Within r²SCAN+rVV10, trigonal Sn₃HfS₇Te [P3m1, trigonal] is found to have a cell volume per atom of 24.0 Å³/atom.
monoclinic HgMg₂C₃N₆ [C2/m, monoclinic] was studied in r2SCAN, where its cell volume per atom equals 11.9 Å³/atom.
Within PBEsol, tetragonal LiBaSeF [P4/nmm, tetragonal] is found to have a cell volume per atom of 20.8 Å³/atom.
Within r2SCAN, Sr5N2Se2 [C2/m] (-1.5% biaxial strain in the (001) plane) is found to have a cell volume per atom of 26.1 Å³/atom.
Within r2SCAN, Pd4CuIn [F-43m] is found to have a cell volume per atom of 16.4 Å³/atom.
Within r2SCAN, tetragonal InPd₃Mg₄ [P4/mmm, tetragonal] is found to have a cell volume per atom of 17.1 Å³/atom.
monoclinic Y₆As₂SbBi₃ [C2/m, monoclinic] (under an applied pressure of 1 GPa) was studied in PBEsol, where its cell volume per atom equals 27.3 Å³/atom.
Within PBEsol, rhombohedral Ni₆Ca₂SiC [R3̄m, rhombohedral] is found to have a cell volume per atom of 13.4 Å³/atom.
monoclinic HFeOSe [Pm, monoclinic] was studied in PET-OMat-S (machine-learned potential) (remark: doubtful: it relaxed to a cell whose proportions differ from the given one's by over 8%), where its cell volume per atom equals 15.3 Å³/atom.
Within r²SCAN+rVV10, trigonal HfZr₂S₂Se₄ [P3m1, trigonal] ((0001) plane strained biaxially by -0.75%) is found to have a cell volume per atom of 24.3 Å³/atom.
Within MACE-MPA-0 (machine-learned potential), tetragonal Sc₂ZnGeO₆ [P4/mmm, tetragonal] is found to have a cell volume per atom of 10.8 Å³/atom.
Within PBEsol+D3(BJ), SiH4 [C2/c] is found to have a cell volume per atom of 10.4 Å³/atom.